With r2SCAN, we obtain for Re at the coincidence interface of Cu(111) with Ti-terminated TiN(111) (most stable site, one solute atom per 0.66 nm², matched at 4:3 surface cells, rotated by 30°, TiN strained by -2.4% and -2.4%) (remark: an idealized interface, with no sites tried inside the TiN) a nearest Ti neighbor distance of the Re solute of 2.41 Å, a nearest Cu neighbor distance of the Re solute of 2.48 Å, a Q<sub>Bader</sub>(Re solute) of -0.61 e and an atomic volume of the Re solute (Voronoi) of 12.9 Å³.

Calculations on a B interstitial defect in trimolybdenum silicide (Mo<sub>3</sub>Si) [Pm-3n, #223] (another low-energy site, B with 5 Mo and 2 Si neighbors, 1.51 Å from the nearest ideal Mo lattice position) with PBEsol on rescaled r²SCAN geometries (remark: not checked against measurements) yield a relative energy E<sub>rel</sub> with respect to the site most favoured by r2SCAN (B with 1 Si and 4 Mo neighbours, no zero-point correction) of 0.03 eV.

With HSE06, we obtain for interstitial H near the pseudomorphic Al<sub>0.5</sub>Ga<sub>0.5</sub>N/GaN(0001) interface (6.3 Å into Al<sub>0.5</sub>Ga<sub>0.5</sub>N from interface 1, Ga-face (0001) GaN against Al<sub>0.5</sub>Ga<sub>0.5</sub>N, bonded to 1 Ga + 1 N at charge +1 and to 1 Al + 2 Ga at charge -1) (remark: one site in one model; one charge is only metastable; the H stays a proton, with its electrons on the stack's own atoms; its depth differs with its charge; this method missed its lab check; includes rebonding) an E<sub>T</sub>,vert(0→+1) − E<sub>V</sub>(GaN) of 2.48 eV, an energy gained by relaxing the defect in charge state +1 from the geometry of charge state 0 of 1.30 eV and a configuration-coordinate difference ΔQ between the +1 and 0 charge states of 8.9 amu^½ Å.

With r²SCAN+rVV10, we obtain for an unsupported (011) nanosheet comprising 8 cationic layers of antipolar Pbca-Hf<sub>0.5</sub>Zr<sub>0.5</sub>O<sub>2</sub> (indices based on a 10.0 × 5.2 × 5.1 Å unit cell, layered Hf/Zr ordering, 6 adsorbed H<sub>2</sub>O per face, 73 Å² surface cell) (remark: not checked against measurements; some molecules are loosely bound and turn easily; sensitive to the arrangement of H) an interplanar spacing of cation planes 7 and 8, indexed from the surface with the higher vacuum energy level of 1.772 Å.

Calculations on Zn_5 cluster on the clean GaN(10-10) surface (prior to any reaction with the substrate) with rev-vdW-DF2 (remark: the same calculation in r2SCAN+rVV10 missed its lab check) yield a heaped or upright minus flat-lying energy difference of 0.63 eV.

Calculations on Al on Si's site next to interstitial Li in alpha-quartz SiO2 [P3221] (charge +1, spin 1/2, about C1 symmetry, nucleus: O with 1 Si at 1.69 Å and 1 Al at 1.82 Å, with the most spin) with HSE06 (remark: HSE06, which gave the structure, may spread the hole too far) yield a smallest-magnitude principal value of the ¹⁷O hyperfine tensor of 71.0 MHz, a ¹⁷O principal hyperfine coupling constant (middle by magnitude) of 71.4 MHz, a largest-magnitude principal value of the ¹⁷O hyperfine tensor of -284 MHz and a core contribution to the ¹⁷O Fermi contact term of 98.8 MHz.

Calculations on a surface Al atom (bonded to 3 N, and to N of the adsorbate; 0.1 Å above the adsorbate-free surface's top heavy atom; one of 3 alike) beside reacted ZrCp(NMe2)3 (split into C9H17N2Zr (on Al and N) and C2H6N (on Al)) on bare AlN(10-10) (coverage 0.59 per nm²) with HSE06 ΔSCF on r²SCAN+rVV10 geometries (remark: its lab check passed, but had no case like this; its calibration, in a metal, may not carry over; other products may be lower) yield an Al 2p3/2 core-level binding energy (CLBE, from the surface's pre-adsorption vacuum level, aligned to one measured peak) of 77.43 eV.

With HSE06, we obtain for the Ga-C pair (Ga<sub>As</sub>–C<sub>As</sub>) in gallium arsenide (GaAs) (most stable configuration of each charge state) (remark: the spin is unsure) a charge-state transition level (0/-1) referenced to the VBM of 0.35 eV, a pressure coefficient of the energy separation from the VBM up to the (0/-1) level of -9 meV/GPa and a linear pressure coefficient of E<sub>CBM</sub> − ε(0/-1) of 126 meV/GPa.

Calculations on the reaction Ir(C2H4)2(Cp)* → Ir(cyclo[CCHCHCHCH])(C2H4)2* + H* on Ir(111) precovered with 5.0 O per nm² (surface cell area 1.61 nm²) with r²SCAN+rVV10//rev-vdW-DF2 (remark: the same calculation in rev-vdW-DF2 missed its lab check on clean surfaces' barriers; the barrier may be too low, as DFT didn't follow the whole path; no saddle, as the path falls straight to the products) yield a ΔE<sub>max</sub> of the proposed path vs. adsorbed reactant of 0.08 eV.

Calculations on OH⁻-mediated Ta–O bond scission in the Ta<sub>2</sub>O<sub>5</sub> model cluster TaO(OH)<sub>2</sub>-OTaO(OH)<sub>2</sub> in water (4 more waters included explicitly, 1 mol dm⁻³ etchant, proceeds by hydrolysis) with ωB97M-V/C-PCM//B3LYP-D4 (remark: this method missed its lab check; includes the metal's uptake of water; the metal may hold too few waters; forms with a further bridge, which can be much lower, were left out) yield a G<sub>rel</sub> of the reactant complex (RC) at 25 °C, with the infinitely separated reactants set to zero of -206.6 kJ/mol, an activation free energy ΔG‡ for breaking the Ta-O bond at 25 °C (referenced to infinitely separated reactants) of -136.8 kJ/mol and a product-complex free energy at 25 °C, referenced to the free reactants of -176.5 kJ/mol.

Calculations on Ge on Si's site near the interface of SiO2 on Si0.5Ge0.5(001) strained to Si (a-SiO<sub>2</sub> side, 2.2 Å from interface 1, site with 4 O nearest neighbors) with HSE06 (remark: one site in one model; shallow levels aren't counted) yield a charge state with the lowest formation energy at every Fermi level in the Si<sub>0.5</sub>Ge<sub>0.5</sub> gap of 0.00 e.

With HISS, we obtain for the vacancy-N pair (V<sub>O</sub>–N<sub>O</sub>) in β-gallium oxide (first O site 4-coordinate by Ga, mean 2.01 Å, second O site 3-coordinate by Ga, mean 1.87 Å, spin-only moments 0 μB (charge +3) and 1 μB (charge +2)) (remark: a lower electronic state was found; the pair isn't bound at some charges; such values missed their lab check) an energy released on relaxing charge state +3 from the equilibrium geometry of charge state +2 to its own of 2.72 eV, an electron–phonon coupling strength (Huang–Rhys factor) in charge state +3, from the geometry of charge state +2 of 35, a ħΩ (charge +3, +3/+2 configuration coordinate) of 78 meV and a ħΩ (charge +2, +3/+2 configuration coordinate) of 35 meV.

Calculations on the gas-phase reaction CH2CCHCHCHCCH → CHCCHCCHCCH + H2 with optB88-vdW//PBE0-D3(BJ) (remark: the same calculation in ωB97M-V missed its lab check on main-group barriers) yield a ΔH‡_298 (single step) of 327.9 kJ/mol.

Calculations on a ferroelectric o-phase (Pca21) Hf<sub>0.5</sub>Zr<sub>0.5</sub>O<sub>2</sub> (001) layer between two grounded Cr (110) contacts (8 cation layers, ordered cation arrangement, mismatch taken up by straining the bcc Cr, abrupt interfaces, no domain walls, P = 0 taken at cubic fluorite) with PBEsol on r²SCAN+rVV10 geometries (remark: the same calculation in HSE06 missed its lab check; the electrode is strained by up to 5.4%) yield an electron injection barrier at the electrode from which the polarization points away of 1.40 eV, an n-type Schottky barrier with polarisation pointing towards the interface of 1.69 eV, a Φ<sub>p</sub> (P pointing away from the interface) of 2.65 eV and a hole injection barrier at the electrode to which the polarization points of 2.37 eV.

With binary-encounter-Bethe (BEB) theory on Hartree-Fock orbitals with an ωB97M-V threshold, we obtain for gaseous GaMe2(acac) (name: (acetylacetonato)dimethylgallium) (remark: this method missed its lab check) a maximum of the total ionization cross section σ<sub>ion</sub>(E) for electron collisions of 22.1 Å².

Calculations on an O vacancy with added F near the interface of amorphous Al2O3 on bixbyite In2O3(001) (4.7 Å into the bixbyite In2O3 from interface 1) with r2SCAN (remark: one site in one model; not checked against measurements) yield a binding energy (positive if bound) relative to interstitial F 7.2 Å into the bixbyite In2O3 (Fermi level at the VBM of bixbyite In2O3) of 3.29 eV.

Calculations on Al(CH<sub>3</sub>)<sub>2</sub> adsorbed on (110)-oriented, Al/Rh-terminated RhAl after predeposition of 9.9 Al atoms per nm² (surface cell area 1.01 nm²) with RPBE//rev-vdW-DF2 (remark: the same calculation in rev-vdW-DF2 missed its lab check on clean surfaces) yield an energy of formation from Al(s), CH<sub>4</sub>(g) and H<sub>2</sub>(g) of 1.09 eV and a coverage-induced change in adsorption energy from the clean surface (positive if weaker) of 0.47 eV.

With transition-state theory on HSE06-D3(BJ)//r²SCAN+rVV10, we obtain for the reaction O-GaMe2* + H2O → O-GaMe(OH)* + CH4 (co-reactant's ligand exchange; following O-H* + GaMe3 → O-GaMe2* + CH4; the grafted Ga is bonded to one O and one OH of the surface) on hydroxylated α-phase Al<sub>2</sub>O<sub>3</sub>(0001) at 15.3 bridging OH per nm² (1.37 nm² supercell) (remark: r2SCAN+rVV10 missed its lab check on barriers) a log10(k/s⁻¹) from the adsorbed state at 300 °C of 3.7 and a log10(k/s⁻¹) from the adsorbed state at 400 °C of 5.2.

Calculations on the gas-phase protolysis of the iridium precursor Ir(acac)(cod) by HCOOH to give Ir(HCOO)(cod) + Hacac (enol) (Hacac: acetylacetone (enol), acac: acetylacetonate, cod: 1,5-cyclooctadiene) with ωB97X-D3(BJ) yield a length of the new iridium–oxygen bond in the first reaction product of 2.15 Å, a Mayer bond order of the first product's new iridium–oxygen bond of 0.79, a partial atomic charge (Hirshfeld) on Ir in product 1 of 0.23 e, a H-O bond length in the second product (bond formed by the reaction) of 1.01 Å and a Mayer bond order of the new H-O bond in the second product of 0.86.

With RPBE//rev-vdW-DF2, we obtain for H2O adsorbed on Ru(10-15) precovered with 5.9 C2H5 per nm² (1.35 nm² cell) (remark: the same calculation in rev-vdW-DF2 missed its lab check on clean surfaces; the layer has a lower arrangement that the search missed; the search may have missed a lower arrangement of the layer; it binds differently on the clean surface) a coverage-induced change in adsorption energy from the clean surface (positive if weaker) of 0.59 eV.

Calculations on gaseous MgHEt (name: ethylhydridomagnesium) with G0W0@ωB97X-D3(BJ)//ωB97X-D3(BJ) (remark: not checked against measurements) yield an ionization energy of occupied level 8, counted from the highest, degenerate levels grouped of 23.4 eV.

With RPBE on rescaled r²SCAN geometries, we obtain for B trapped at a vacancy of Si in TiSi2 [Cmcm] (the lowest of the inequivalent Si sites) (remark: not checked against measurements) a log₁₀ c<sub>v</sub> for 50% B trapping at 100 °C (c<sub>v</sub> in vacancies per host atom) of -34.7, a log₁₀ c<sub>v</sub> for 50% B trapping at 400 °C (c<sub>v</sub> in vacancies per host atom) of -19.7 and a log₁₀ c<sub>v</sub> for 50% B trapping at 800 °C (c<sub>v</sub> in vacancies per host atom) of -12.8.

As measured, Ni2Al3 (P-3m1) has a formation enthalpy of -282.4 kJ/mol, or -0.5854 eV/atom (hexagonal, 298 K). With RPBE on r²SCAN geometries, we obtain for Ni2Al3 [P-3m1] a heat of formation of -0.6 eV atom⁻¹.

With RPBE on r²SCAN geometries, we obtain for vacancy-assisted Ru migration in iridium monosilicide (IrSi) [Pnma, #62] (Ir-substitutional, in a pair with V_Ir, axes chosen so that c > a > b) (remark: not checked against measurements; an upper bound; activation energies built on it missed their lab check) a migration barrier within the (100) plane of 2.60 eV, an E<sub>m</sub> (3D), upper bound of 2.79 eV and a highest saddle-point energy for solute jumps, relative to the most stable solute–vacancy pair of 2.44 eV.

Calculations on Rh growth on Rh(111) by thermal ALD with alternating Rh(cod)(acac) and Zn(C<sub>2</sub>H<sub>5</sub>)<sub>2</sub> exposures (doses: 10 Pa for 2 s then 100 Pa for 10 s, with 5 s purges, acac: acetylacetonate, cod: 1,5-cyclooctadiene) with a mean-field microkinetic model on r²SCAN+rVV10//rev-vdW-DF2 (worse than guessing on published processes) (remark: this model missed its lab check; the model has no sink for the precursor's carbon, so any that stays limits growth; the slab's lower magnetic state isn't used; no growth of Rh, with solid C favoured; that may be false, as this functional puts deposition too far uphill; not yet steady) yield a net Rh loading per cycle at T = 100 °C of 0.00 atoms/nm².

Calculations on interstitial H near the interface of amorphous Al2O3 on monolayer MoS2 (0.4 Å into the monolayer MoS2 from interface 2, bonded to 1 O at charge +1, bonded to 1 Al at charge -1, Fermi level at the VBM of monolayer MoS2, against H2 molecules) with HISS (remark: one site in one model; not checked against measurements) yield a defect formation energy in charge state 0 of 1.38 eV.

With r2SCAN, we obtain for a Zn atom (with a share of the trapped electrons; neighbours O at 1.94, 1.96 and 2.09 Å; nearest metal Ga at 2.43 Å; 4.21 Å from the defect) at interstitial H (charge -1; as a hydroxyl; nearest metals Ga at 2.5 Å, Zn at 2.5 Å, In at 3.0 Å, In at 3.0 Å and Ga at 3.0 Å) in amorphous mixed oxide of indium, gallium and zinc in the atomic proportions 1:3:6 (remark: such values missed their lab check; a learned potential made the glass; it may ionize in a larger cell; metals trap two of the electrons, and in HSE06 such forms are almost never as stable as charge +1) a zinc-67 quadrupolar coupling C_Q of -16.1 MHz and a quadrupolar asymmetry parameter η<sub>Q</sub> of 0.64.

With harmonic transition-state theory on RPBE//rev-vdW-DF2, we obtain for the reaction MoCp(CO)2(NO)* → MoCp(CO)2* + NO* on Mo(321) precovered with 10.8 H per nm² (1.67 nm² cell) (remark: an adsorbed state may be short-lived; a lower path, on which other bonds change too, may exist; may be too fast, as any rise to the separated fragments isn't counted) a log10 k<sub>fwd</sub> (s⁻¹) at 200 °C of 4.1, a log10 k<sub>fwd</sub> (s⁻¹) at 300 °C of 5.7 and a log10 k<sub>fwd</sub> (s⁻¹) at 400 °C of 6.8.

Calculations on the reactant adduct in the vapor-phase ligand-exchange step SiHCl(CH<sub>3</sub>)<sub>2</sub> + AlH<sub>3</sub> → SiH<sub>2</sub>ClCH<sub>3</sub> + AlH<sub>2</sub>(CH<sub>3</sub>) (singlet state) with r²SCAN-D4//ωB97X-D3(BJ) (remark: not checked against measurements) yield a ΔH(298 K) relative to separated reactants of -45.9 kJ/mol.

Calculations on ZrO<sub>2</sub>:Na (Pca2₁, 6.25% cation-site substitution, 4.69% of O sites vacant for charge balance) (no applied stress, one SQS realization with cell contents Zr<sub>30</sub>Na<sub>2</sub>O<sub>61</sub>) with LDA (remark: not checked against measurements) yield a mean high-frequency relative permittivity of 5.26.

Calculations on the aqueous equilibrium [Cd(H3SiO4)(H2O)5]⁺ ⇌ [Cd(H3SiO4)(OH)(H2O)4] + H⁺ (ligand, in any protonation state: silicate) with PBE0-D3(BJ)/SMD//B3LYP-D4 with no outer waters and a literature proton hydration energy (remark: the same calculation in ωB97M-V/SMD missed its lab check; the method's mean absolute error on like measurements is 4.1 log units) yield an acidity constant pK_a at 25 °C of 12.4.

With LC-ωPBE-D3(BJ)/SMD//B3LYP-D4, we obtain for the aqueous cleavage of the Si-N bond of Si(NH2)3-NH2 (a cluster model of silicon nitride) by H3PO4 with H3O⁺ (3 further explicit waters, etchant at 1 mol/L, its parts already together, associative path) (remark: this method missed its lab check) a G<sub>rel</sub> of the reactant complex (RC) at 25 °C, with the infinitely separated reactants set to zero of -52.3 kJ/mol, a ΔG(INT1, adduct) at 25 °C relative to separated reactants of -72.3 kJ/mol and a ΔG‡ of TS2 (4 H transfers) measured from the separated reactants at 25 °C of -59.4 kJ/mol.